First-principles data

Formula, Case, Functional, Remark, "Adlayer formation energy per adsorbate at 10.6/nm², with gaseous NH3 and H2 as reference states [eV]"
"NH/η2-CuAl(001) (Al/Cu-terminated, b < c < a setting)", 1.23 nm² cell, RPBE//rev-vdW-DF2, "not checked against measurements; the surface itself rearranges; may be far too high, as forms that rebuild the surface were set aside", -0.13